MnFeCo3Ni3 in R-3m, +0.8% biaxial strain in the (0001) plane by DFT-PBEsol → strain normal to the (0001) plane -0.333 %
trigonal ordered Mg0.5Zn0.5Se in P3m1, no. 156, biaxial ε_∥ = -1.6%, (0001) plane by DFT-PBEsol → strain normal to the (0001) plane 1.218 %
hexagonal zirconium nitride ZrN in P6_3/mmc, no. 194, biaxial ε_∥ = -0.5%, (0001) plane by DFT-PBE → strain normal to the (0001) plane 0.228 %
rhombohedral PbSnSSe in R3m, no. 160, biaxial ε_∥ = -0.8%, (0001) plane by DFT-PBEsol → strain normal to the (0001) plane 0.863 %
trigonal lithium manganese fluoride Li2MnF6 in P-3m1, no. 164, biaxial ε_∥ = +2%, (0001) plane by DFT-PBEsol → strain normal to the (0001) plane -1.124 %
Hf3Ru3BiAs2 in P3, +1.5% biaxial strain in the (0001) plane by DFT-PBEsol → strain normal to the (0001) plane -1.578 %
hexagonal WMoS2Se2 in P-6m2, no. 187, biaxial ε_∥ = +1.5%, (0001) plane by PBE+D3(BJ) → strain normal to the (0001) plane -0.519 %
trigonal barium strontium tantalum oxide Ba3SrTa2O9 in P-3m1, no. 164, biaxial ε_∥ = -1.5%, (0001) plane by DFT (LDA) → strain normal to the (0001) plane 2.238 %
rhombohedral InGaPAs in R3m, no. 160, biaxial ε_∥ = -1.2%, (0001) plane by DFT (LDA) → strain normal to the (0001) plane 0.677 %
C14 HfAl2 in P6_3/mmc, no. 194, biaxial ε_∥ = +0.8%, (0001) plane by DFT-PBEsol → strain normal to the (0001) plane -0.422 %
trigonal indium gallium aluminum selenide InGa2AlSe4 in P3m1, no. 156, biaxial ε_∥ = +2%, (0001) plane by PBE+D3(BJ) → strain normal to the (0001) plane -1.234 %
trigonal In6PAs5 in P3m1, no. 156, biaxial ε_∥ = -1.2%, (0001) plane by DFT-r2SCAN → strain normal to the (0001) plane 0.711 %
wurtzite AlSb, biaxial ε_∥ = +1%, (0001) plane by DFT-PBE → strain normal to the (0001) plane -0.432 %
rhombohedral intermetallic CoAl in R-3m, no. 166, biaxial ε_∥ = +1%, (0001) plane by DFT-PBE → strain normal to the (0001) plane -0.446 %
trigonal Ga6PN5 in P31m, no. 157, biaxial ε_∥ = +1%, (0001) plane by DFT-PBEsol → strain normal to the (0001) plane -0.477 %
trigonal MoSTe in P-3m1, no. 164, biaxial ε_∥ = +1.6%, (0001) plane by PBE+D3(BJ) → strain normal to the (0001) plane -0.644 %